DFT results

Au<sub>4</sub>Ga<sub>7</sub>Y<sub>3</sub> [Immm, #71] was studied in r²SCAN, where its theoretical density equals 9.67 g cm⁻³, its ΔE vs. competing phases equals 19 meV per atom, its cohesive energy equals 3.93 eV/atom and its Fermi-level density of states equals 0.31 per eV per atom. ZnSnC<sub>8</sub>O<sub>8</sub>N<sub>12</sub>H<sub>20</sub>Cl<sub>4</sub> [P1, #1] (spin-paired calculation) was studied in HSE06+D3, where its volume equals 10.7 Å³ per atom. Within PBEsol, the (10-1) Au<sub>6</sub>InMg<sub>3</sub> surface [P2<sub>1</sub>/m, #11] is found to have an E<sub>vac</sub> − E<sub>F</sub> of 4.61 eV. Within vdW-DF3-opt2, PbSe<sub>2</sub> [P-3m1, #164] is found to have a sliding barrier ΔE<sub>slide</sub> of 5.04 meV/Å² and an energy barrier for interlayer sliding at the more resistant gap if two exist of 5.04 meV/Å². Within DD-r2SCANH with spin-orbit coupling, CaClInO<sub>2</sub> [C2/m, #12] is found to have a lowest direct band-to-band transition energy minus band gap in DD-r2SCANH of 0.29 eV. the (221) OTi<sub>3</sub>Zn<sub>2</sub> surface [P4<sub>1</sub>32, #213] was studied in r²SCAN, where its E<sub>ad</sub> (intact H<sub>2</sub>, r2SCAN) equals -0.39 eV. Li<sub>2</sub>Mo<sub>3</sub>O<sub>12</sub>Zn<sub>2</sub> [P-1, #2] was studied in r2SCAN+U, where its theoretical density equals 4.03 g cm⁻³ and its ΔE vs. competing phases equals 15 meV per atom. Within r²SCAN, Li3Ag [Fm-3m] is found to have a formation enthalpy of -0.11 eV/atom. GeMnTi [P-62m, #189] was studied in r²SCAN, where its elongation of the equilibrium crystal shape equals 1, its flatness of the equilibrium crystal shape equals 1.08, its area-weighted mean surface energy from the Wulff construction equals 1.772 J/m2, its formation energy E<sub>f</sub> of 5 nm NPs equals -0.369 eV/atom and its equilibrium crystal shape (ECS) sphericity Ψ equals 0.95. InNi<sub>6</sub>Si [P4/mmm, #123] was studied in r²SCAN, where its surface energy γ of the lowest-energy face in its most stable termination equals 1.00 J/m2 and its work function ϕ of the energetically favoured termination of the easiest-to-form crystal face equals 4.19 eV. the (310) B<sub>2</sub>Ti<sub>3</sub> surface [P4/mbm, #127] was studied in r²SCAN, where its E<sub>surf</sub> equals 2.75 J/m2. CaLaFeCrO6 [Pc] was studied in r²SCAN, where its theoretical density equals 5.62 g cm⁻³, its ΔE vs. competing phases equals 31 meV per atom and its cohesive energy equals 5.85 eV/atom. Co<sub>2</sub>Hf<sub>5</sub>Te<sub>2</sub> [Cmcm, #63] was studied in r²SCAN, where its total magnetic moment per atom equals 0.00 μB per atom. the (311) Pd<sub>5</sub>Si<sub>2</sub> surface [C2/c, #15] was studied in r²SCAN, where its E<sub>vac</sub> − E<sub>F</sub> equals 4.68 eV. A Br<sub>Se</sub> center in Bi<sub>3</sub>O<sub>2</sub>Se<sub>3</sub> [I4/mmm, #139] was studied in the study of a defect (r2SCAN+rVV10, against HSE06's band edges), where its defect formation energy E<sub>f</sub> (E<sub>F</sub> at midgap, most favorable chemical potentials) equals 1.01 eV. As measured, ZrF4 (C2/c) has a cohesive energy of 5.85 eV per atom (heats of formation). As measured, ZrF4 (monoclinic, C2/c) has a density of 4.54 g/cm³. ZrF4 [I4/mmm] was studied in r2SCAN+rVV10, where its theoretical density equals 4.22 g cm⁻³, its ΔE vs. competing phases equals 140 meV per atom and its cohesive energy equals 5.85 eV/atom.